First-principles data

pyrochlore yttrium dititanate (space group #227) by HSE06 → computed least direct gap 4.56 eV, computed band gap with spin-orbit coupling 4.54 eV, density 5.02 g/cm³, energy above competing phases -5 meV/atom [observed: density = 5.03 g/cm³ (pyrochlore, directly measured density)]
Zr₂SnO₅ (space group #59) by r²SCAN → formation energy -2.9 eV/atom